DFT results

[rSCAN] Hf1 Pt1 S4, two-dimensional crystal, +1.5% biaxial strain in its plane: VBM depth below vacuum = 6.63 eV
[DFT-LDA] As1 B3 O6 (C2, No. 5), +3% uniaxial strain along [001], other dimensions held: electron effective mass m* = 1.30 mₑ
[GGA-PBEsol] rutile GeO2 (P42/mnm), +2% uniaxial strain along [001]: hole conductivity effective mass (directional harmonic mean) = 1.263 mₑ, total energy per atom referenced to zero strain = 4.608 meV atom⁻¹, uniaxial stress (tension positive) = 7.710 GPa
[GGA-PBE] InTaO4 (Cmmm): calculated smallest valence-to-conduction band gap at the same k-point = 2.403 eV
[GGA-PBEsol] As1 O6 Pb2 Ta1 (Amm2, No. 38), -2% uniaxial strain along [001]: longest center-to-vertex distance in the As coordination polyhedron = 1.795 angstrom, mean transverse strain ε_trans = 0.294 %
[rVV10] Cl3 Hg1 Tl1 (Pm-3m, No. 221) (remark: doubtful: it includes the strain energy of another functional's geometry): formation energy from the elements = -0.85 eV/atom
[GW (G0W0@PBEsol)] GeSi5C6 (P3m1): calculated smallest valence-to-conduction band gap at the same k-point = 4.008 eV
[GGA-PBEsol] cubic SnTiO3 (Pm-3m): Hill-averaged shear modulus GH = 93.21 GPa, Young's modulus (Voigt–Reuss–Hill average) = 240.8 GPa, elastic stiffness c11 = 322.5 GPa, elastic stiffness c12 = 128.0 GPa, elastic stiffness c44 = 90.59 GPa
[r²SCAN+rVV10] antimony trisulfide (Sb2S3) (R-3m, No. 166): lowest ω_opt(Γ) (< 0 if imaginary) = 52.09 1/cm
[GGA-PBEsol] Al2 Pb1 S4 (Cccm, No. 66), +1% biaxial strain in the (001) plane: longest center-to-vertex distance in the Al coordination polyhedron = 2.298 angstrom, strain component in the direction normal to (001) = -0.693 %
[MACE-MPA-0 (machine-learned potential)] Mg14 Sn1 Zr1 (Amm2, No. 38): volume per atom = 22.6 Å³ per atom
[GGA-PBEsol] In5 P2 Sb3 (Imm2, No. 44), +2% uniaxial strain along [010], other dimensions held: total energy per atom referenced to zero strain = 3.285 meV atom⁻¹, uniaxial stress (tension positive) = 1.708 GPa
[GGA-PBEsol] C3 Hf1 V4 (P63/mmc, No. 194), at 7.5 GPa: volume per atom = 10.6 Å³ per atom
[r²SCAN] AgPSe2 (C2/m) (remark: doubtful): b = 8.135 angstrom
[SevenNet-l3i5+D3(BJ) (machine-learned potential)] In2 N8 Sc5 Y1 (R3m, No. 160), +4.5% uniaxial strain along [11-20]: volume per atom = 12.3 Å³ per atom
[GGA-PBEsol] Nb4VN5 (P-6m2), +2% biaxial strain in the (0001) plane: volume per atom = 10.6 Å³ per atom